{"compound": "zincblende InP", "space_group": "F4̄3m", "system": "Na_In defect, charge state -2, free-carrier scattering neglected, defect concentration 1 × 10²⁰ cm⁻³", "method": "HSE06 (partly with r2SCAN force constants) + T-matrix and Boltzmann transport", "remark": "the same calculation in r2SCAN missed its lab check on dopants that give free carriers; the defect's scattering is probably a little low", "κ_ph at T = 200 K [W/m-K]": 28.5, "κ_ph at T = 400 K [W/m-K]": 17.2, "κ_ph at T = 600 K [W/m-K]": 12.5}
{"compound": "OH-terminated α-quartz SiO₂(0001) with 9.7 OH nm⁻² as geminal silanols", "system": "C atom (in a molecule with no bond to the surface; bonded to 3 H and N; one of 2 alike) of intact adsorbed HNMe2, coverage 0.70 × 10¹⁴ cm⁻²", "method": "HSE06 ΔSCF on r2SCAN+rVV10 geometries", "remark": "not checked against measurements", "core-level C 1s binding-energy shift (relative to C bonded to 3 H and N in gaseous HNMe2) [eV]": 0.98}
{"compound": "perovskite SrTiO3 with 6 Zr for Ti in 8 formula units", "system": "one quasi-random cell, stress-free, space group P21, pseudocubic axes a ≤ b ≤ c", "method": "DFT (PBEsol)", "remark": "the same calculation in PBEsol on the r2SCAN+rVV10 structure missed its lab check", "aa component of the electronic dielectric tensor": 4.95, "optical dielectric constant along the b axis": 4.97, "high-frequency dielectric constant along c": 4.80}
{"compound": "aqueous conversion of [Ti(H3SiO4)(OH)5]²⁻ (octahedral, singlet, ligand bound by 1 O, protonated at O ×3) to [TiO(H3SiO4)(OH)3]²⁻ (square pyramidal, singlet, ligand bound by 1 O, protonated at O ×3)", "system": "balanced by liquid water; ligand, in any protonation state: silicate", "method": "ωB97M-V/SMD//B3LYP-D4 with no outer waters", "remark": "not checked against measurements", "change in standard Gibbs free energy at 25 °C [kJ mol⁻¹]": -17.9}
{"compound": "aqueous conversion of [MoO2(H2PO4)2(OH)(H2O)]⁻ (distorted octahedral, singlet, ligand bound by 2 phosphoryl O, protonated at phosphoryl O ×4) to [MoO2(HPO4)(H3PO4)(OH)]⁻ (octahedral, singlet, ligand bound by 3 phosphoryl O, protonated at phosphoryl O ×4)", "system": "balanced by liquid water; ligand, in any protonation state: phosphate", "method": "ωB97M-V/SMD//B3LYP-D4 with no outer waters", "remark": "not checked against measurements", "change in standard Gibbs free energy at 25 °C [kJ mol⁻¹]": -1.0}
{"compound": "zinc-blende GaP", "space_group": "F-43m", "system": "Li migration by the interstitial mechanism, path: the lowest for long-range travel, charge +1", "method": "r2SCAN meta-GGA", "remark": "not checked against measurements", "diffusion barrier at -1.5% volume change under isotropic (hydrostatic) strain [eV]": 0.668, "diffusion barrier at +1.5% volume change under isotropic (hydrostatic) strain [eV]": 0.632, "activation energy for migration in the most favorable orientation, (001) biaxial strain of -2% [eV]": 0.674, "activation energy for migration in the most favorable orientation, (001) biaxial strain of +2% [eV]": 0.620, "migration energy at -1% strain under uniaxial stress along [110], most favorable orientation [eV]": 0.645, "migration energy at +1% strain under uniaxial stress along [110], most favorable orientation [eV]": 0.633}
{"compound": "AlMe2F adsorbed on hydroxylated α-Al2O3(0001), with 15.3 bridging OH per nm²", "system": "adsorbed without dissociation, 0.73/nm²", "method": "r2SCAN+rVV10", "Q_Bader(adsorbate), net [e]": 0.02, "adsorbate-induced shift of the vacuum level [eV]": 0.77}
{"compound": "adsorbed SiHCl₃ on bare Cu(111)", "system": "adsorbed without dissociation, 1.14/nm²", "method": "vdW-DF2", "remark": "the same calculation in r2SCAN+rVV10 missed its lab check; at best metastable, as a reacted form is lower in r2SCAN+rVV10", "binding energy to the surface (negative if bound) [eV]": -0.35}
{"compound": "gas-phase ion-pair formation e⁻ + Nb(NMe2)4 → Nb(NMe2)3⁺ + NMe2⁻ + e⁻", "method": "r2SCAN-D4//ωB97X-D3(BJ)", "remark": "not checked against measurements", "0 K thermochemical limit for the reaction [eV]": 7.89}
{"compound": "AlN(101̄0) slab with each top Al terminated by a single NH₂ and each top N by a single H", "system": "N atom (in C2H7AlN; bonded to 2 H and Al; accepting 2 H bonds from N, donating an H bond to N) of the adsorbed product of the step N-AlEt2* + NH3 → N-AlEt(NH2)* + C2H6 (earlier: AlEt3 monomer binds at N-H and loses Et as C2H6), coverage 1.08 × 10¹⁴ cm⁻²", "method": "HSE06 ΔSCF on r2SCAN+rVV10 geometries", "remark": "its lab check passed, but had no case like this; the product may have lower forms", "N 1s core ionization energy (relative to the vacuum level of the surface with no adsorbate, calibrated using one experimental peak) [eV]": 401.68, "ΔBE(N 1s) vs. the substrate peak [eV]": 0.74}
{"compound": "non-crystalline In–Ga–Zn oxide with [In]:[Ga]:[Zn] = 2:2:1", "system": "Zn atom (bonded to 4 O at 1.92 to 2.03 Å), melt-quench model no. 8, without defects", "method": "r2SCAN with semicore states", "remark": "such values missed their lab check; a learned potential made the glass", "⁶⁷Zn NQCC (C_Q) [MHz]": 16.1}
{"compound": "low-density amorphous InGaZnO₄ (5.24 g/cm³)", "system": "O atom (bonded to 2 In and 2 Zn; 2.81 Å from the defect) at an O vacancy (charge +2; the missing O was bonded to 1 In, 1 Ga and 1 Zn; nearest metals Ga at 2.1 Å, In at 2.4 Å, Zn at 2.4 Å, Zn at 2.8 Å and In at 3.2 Å)", "method": "LAK on r2SCAN geometries", "remark": "such values missed their lab check; a learned potential made the glass", "C_Q(¹⁷O) [MHz]": 2.88}
{"compound": "theta-TaN", "space_group": "P6̄m2", "system": "J ⟂ [0001] within the (101̄0) surface plane, single crystal, Fuchs-Sondheimer-type diffuse surfaces with p = 0", "method": "r2SCAN + a Boltzmann size-effect model", "remark": "not checked against measurements; its bulk resistivity comes from a calculation that missed its lab check", "thin-film resistivity at 295 K and 5 nm thickness [μΩ-cm]": 190, "thin-film resistivity at 295 K and 10 nm thickness [μΩ-cm]": 120, "thin-film resistivity at 295 K and 20 nm thickness [μΩ-cm]": 79.9}
{"compound": "the Σ9 (111)/(-1-15)[1-10] asymmetric tilt grain boundary in CsCl-type RhAl", "method": "r2SCAN + Landauer transport", "remark": "this method missed its lab check on pure metals' clean boundaries; may not be converged", "RA [fΩ m²]": 6.74, "R̄ (incident from (111) grain) [%]": 73.7, "R̄ (incident from (1̄1̄5) grain) [%]": 75.7, "Landauer conductance per unit area [×10¹⁵ S/m²]": 0.1108}
{"compound": "pristine RuAl(110)", "system": "C atom (in C4H11NSi; bonded to 3 H and C; C-C 1.52 Å) of reacted SiH3(NEt2) (split into C4H11NSi (on Al and Ru) and 2 × H (on Ru)), coverage 1.00 × 10¹⁴ cm⁻²", "method": "r2SCAN ΔSCF on r2SCAN+rVV10 geometries", "remark": "not checked against measurements; other products may be lower; the hole is probably overscreened in this small cell; a charge-transfer final state, so the main line may lie higher", "core-level C 1s binding-energy shift (relative to C bonded to 3 H and C in gaseous SiH3(NEt2), after adding the adsorbate-free surface's work function) [eV]": -0.45, "final-state (screening) part of the C 1s shift (relative to C bonded to 3 H and C in gaseous SiH3(NEt2), after adding the adsorbate-free surface's work function) [eV]": -1.49}
{"compound": "hexagonal InN", "space_group": "P6₃mc", "system": "twin-like I3 (T2) stacking fault on (0001) planes", "method": "r2SCAN meta-GGA", "remark": "not checked against measurements", "planar fault energy [mJ/m²]": 83.4, "unrelaxed fault energy [mJ/m²]": 85.1}